DFT results

the half-monolayer (2×1)-O structure on W(110), with O in threefold-coordinated hollows, after adsorbing F at an areal density of 10.6 × 10¹⁴ cm⁻² (cell area 1.13 nm²) was studied in r²SCAN+rVV10 (remark: a rebuilt layer, which a real surface needn't reach; from a provisional projection), where its mean F-W ICOHP for added F bonded to 1 W equals -6.81 eV and its ICOBI bond index of the F–W bonds, averaged over added F with W coordination number 1 equals 0.81.